DFT results

1. RbAgH2I4 in I222: r2SCAN (remark: without LO-TO splitting) highest zone-center phonon frequency 702 cm-1
2. ZnCuTiMg in F4̄3m: PBEsol formation energy -0.1 eV/atom
3. Sc₂S in P3̄m1, +1.2% uniaxial strain along [1-100]: WC (remark: without LO-TO splitting) highest zone-center phonon frequency 345 cm-1
4. Au₂Nb₃ in I4/mmm: r2SCAN-L density of states within about 0.2 eV of the Fermi level 0.702 states/eV per atom
5. TaRu3Si2 in P4/mmm: r2SCAN density of states within about 0.2 eV of the Fermi level 0.526 states/eV per atom, Drude plasma energy (mean over directions) 5.735 eV, Drude plasma energy (in the basal plane) 6.703 eV, Drude plasma energy (along c) 2.968 eV, resistivity times mean free path, ρλ (mean over directions) 9.290 10⁻¹⁶ Ω m², resistivity times mean free path, ρλ (in the basal plane) 6.773 10⁻¹⁶ Ω m²
6. A15 SnMo₃, +0.8% biaxial strain in the (110) plane: r2SCAN+SOC density of states within about 0.2 eV of the Fermi level 0.571 states/eV per atom, energy relative to the unstrained cell 2.598 meV/atom, mean in-plane stress, positive in tension 3.103 GPa
7. Li₂H₆S₃O in Cm: r2SCAN+D3(BJ) formation energy -0.7 eV/atom
8. PtAl₃Mo₄ in Fmm2: PBEsol volume 15 Å³/atom